Calculated properties

an optimally tuned hybrid (PBE-based) gives rhombohedral lead(II) zirconate [#161] a tuned share of exact exchange at short range of 20.0 % and a spread of the Wannier function that it's tuned on of 2.40 Å².
PBE gives monoclinic CaPbSiO5 [#15] a density of 5.45 g/cm³, an energy above competing phases of 36 meV/atom and a cohesive energy of 5.28 eV/atom.
diffusion Monte Carlo on cohesion (with LDA's fixed nodes, against r²SCAN+rVV10) gives Ca7Sb3ON [I4mm] a correction by diffusion Monte Carlo to the cohesive energy of -0.39 eV per atom.
PBE predicts that Ca4LaAs3 [I4/mcm] has a net moment of 0.00 μB/atom.